yttrium ruthenium phosphide (YRuP) (P-62m); PET-OMat-S (machine-learned potential) (remark: without LO-TO splitting); highest zone-center phonon frequency 314 cm⁻¹
intermetallic Hf2V3Co (R-3m), +1% uniaxial strain parallel to [11-20]; HSE (remark: without LO-TO splitting); highest zone-center phonon frequency 333 cm⁻¹
Ca2PI (R3m); GGA-PBEsol (remark: without LO-TO splitting); highest zone-center phonon frequency 259 cm⁻¹
scandium ruthenium cobalt carbide (ScRuCo2C) (P4/mmm), +2% equibiaxial strain in (001); r²SCAN (remark: without LO-TO splitting); highest zone-center phonon frequency 606 cm⁻¹
Mg2PbSiSb4 (I-4), +0.8% equibiaxial strain in (001); GGA-PBEsol (remark: without LO-TO splitting); highest zone-center phonon frequency 325 cm⁻¹
WMoRu2 (Pmmm); PET-OMAD-S (machine-learned potential) (remark: without LO-TO splitting); highest zone-center phonon frequency 220 cm⁻¹
Cs2AsF5 (I4mm); GGA-PBEsol (remark: without LO-TO splitting); highest zone-center phonon frequency 592 cm⁻¹
titanite-type CaGe2O5 (C2/c), +2% biaxial strain parallel to (001), zero out-of-plane strain; r²SCAN (remark: without LO-TO splitting); highest zone-center phonon frequency 846 cm⁻¹
Ag2Ga2GeO6 (C2/m), at 9 GPa; PET-OMAD-S (machine-learned potential) (remark: without LO-TO splitting); highest zone-center phonon frequency 646 cm⁻¹
LiBa2AgBr6 (R3); MACE-MPA-0 (machine-learned potential) (remark: without LO-TO splitting); highest zone-center phonon frequency 166 cm⁻¹
ordered Cd0.5Hg0.5S (I-42d), +0.5% equibiaxial strain in (100); GGA-PBEsol (remark: without LO-TO splitting); highest zone-center phonon frequency 284 cm⁻¹
ordered CsLi2As0.5Sb0.5 (Pmm2); MACE-MPA-0 (machine-learned potential) (remark: without LO-TO splitting); highest zone-center phonon frequency 408 cm⁻¹